We ran rev-vdW-DF2 on Mo(C6H6)2 adsorbed on O-precovered Mo(110) with 4.6 O atoms per nm² (surface cell area 1.75 nm²) and found that its shortest adsorbate-to-substrate C–Mo bond distance is 2.27 Å, its maximum Mo-C bond length within the adsorbate is 2.50 Å and its longest C-C bond length in the adsorbate is 1.49 Å.